DFT results

## Mg2Cd4S3Se3 (P3m1), at 2 GPa
r²SCAN results
ΔV/V<sub>0</sub>: -3.289 %

## MoAsI (Pnma)
PBE+D3(BJ) results
longest As–neighbour distance in the first coordination sphere: 2.909 Å

## Fe<sub>2</sub>Na<sub>2</sub>O<sub>3</sub>F<sub>2</sub> (#12)
r²SCAN results
maximum site-projected spin moment: 3.940 μB

## ordered In<sub>0.5</sub>Al<sub>0.5</sub>N (#156), +1.2% shear strain between [1-100] and [0001]
PBE results
⟨d<sub>NN</sub>⟩: 1.985 Å
min. Al–1NN distance: 1.880 Å
longest Al–neighbour distance in the first coordination sphere: 2.010 Å

## GaBP<sub>2</sub> (#156), +0.8% biaxial strain in the (0001) plane
PBE+D3(BJ) results
mean atomic volume: 16 Å³/atom

## In4PAs3 (R3m)
PBE results
remark: doubtful
G<sub>Hill</sub>: 24.92 GPa
Young's modulus E in the Hill approximation: 64.24 GPa
C11: 87.72 GPa
C12: 36.40 GPa
C13: 27.39 GPa
C33: 98.58 GPa

## NiAs<sub>2</sub> (nickel diarsenide) (#225), +1.5% uniaxial strain along [110]
PBEsol results
lowest zone-centre optic mode frequency (negative when imaginary): 165.0 cm^-1

## L12 AlPt<sub>3</sub>
PBEsol results
mean atomic volume: 15 Å³/atom

## Mn<sub>3</sub>Ag<sub>2</sub>Zn<sub>5</sub> intermetallic (#123)
PBEsol results
unit-cell edge length a: 2.763 Å
lattice parameter c: 17.96 Å
volumetric mass density: 8.566 g/cm3
⟨d<sub>NN</sub>⟩: 2.632 Å

## TiGeO<sub>4</sub> (#65), on the lattice of SnGeO4
HSE06 results
theoretical E<sub>g</sub> (direct): 2.481 eV

## Ge<sub>4</sub>Si<sub>3</sub> (#160), -1.2% biaxial strain in the (0001) plane
Tersoff (force field) results
mean atomic volume: 21 Å³/atom

## AlB3N2P2 (P-6m2)
LDA results
lowest zone-centre optic mode frequency (negative when imaginary): 44.72 cm^-1

## manganese hafnium titanium silicide Mn<sub>2</sub>Hf<sub>2</sub>Ti<sub>2</sub>Si<sub>5</sub> (#72)
PBE results
formation enthalpy: -0.6 eV/atom

## ordered Mg<sub>0.4</sub>Hg<sub>0.6</sub>O (#44)
SevenNet-l3i5 (machine-learned potential) results
bulk modulus: 91 GPa

## clausthalite (lead(II) selenide), +3% uniaxial strain along [110]
rev-vdW-DF2 results
volumetric mass density: 8.012 g/cm3
⟨d<sub>NN</sub>⟩: 3.081 Å
min. Pb–1NN distance: 3.081 Å
longest Pb–neighbour distance in the first coordination sphere: 3.104 Å
avg. transverse strain ε<sub>T</sub>: -0.950 %
measured: unstrained PbSe (clausthalite, cubic, Fm-3m): density = 8.1 g/cm³ (single crystal)

## SrHF (strontium hydride fluoride) (#216)
GW (G₀W₀@PBE) results
theoretical bandgap: 7.5 eV

## Al<sub>2</sub>Ga<sub>2</sub>PSb<sub>3</sub> (#6)
MACE-MPA-0+D3(BJ) (machine-learned potential) results
mean atomic volume: 27 Å³/atom

## Rb2Ni3Ge5O14 (P-1)
PBE+U results
net spin moment: 0.2 μB per atom

## cesium sodium aluminum hydride Cs<sub>2</sub>NaAlH<sub>6</sub> (#225)
revTPSS results
mean atomic volume: 15 Å³/atom

## rock-salt BaSe (Fm-3m)
PBEsol results
directional harmonic mean hole mass ⟨1/m<sub>h</sub>*⟩⁻¹: 0.457 m_e

## TiPtTe4 (P2/m)
PBE+D3(BJ) results
mean Te-site bond distance (CN = 3): 2.738 Å

## ordered InP<sub>0.5</sub>Sb<sub>0.5</sub> (#160)
PET-OMat-S (machine-learned potential) results
G<sub>Hill</sub>: 20.62 GPa
Young's modulus E in the Hill approximation: 53.43 GPa
C11: 75.36 GPa
C12: 27.68 GPa
C13: 24.89 GPa
C33: 86.52 GPa

## GeWO5 (I4mm)
PBE results
remark: doubtful
average electron effective mass: 1.14 m_e

## TiMoCu intermetallic (#216)
MACE-MPA-0 (machine-learned potential) results
formation enthalpy: 1.0 eV/atom